First-principles data

* Ag7 Pd2 in #162, In dopant on an Ag site (In(Ag)) (next to 10 Ag and 2 Pd), site fraction 1/21: SG4 (remark: doubtful) DOS within ~0.4 eV of E_F 0.394 states/eV per atom
* Al1 Ga3 La1 in #107: DFT (PBEsol) DOS within ~0.4 eV of E_F 0.413 states/eV per atom
* Ga1 O1 Sc3 in #194, neutral Ga monovacancy (V(Ga)), periodic cell with 30 atoms: DFT (PBEsol) DOS within ~0.4 eV of E_F 0.951 states/eV per atom
* Ag1 Au1 Ti4 in #123: DFT (r2SCAN) DOS within ~0.4 eV of E_F 0.689 states/eV per atom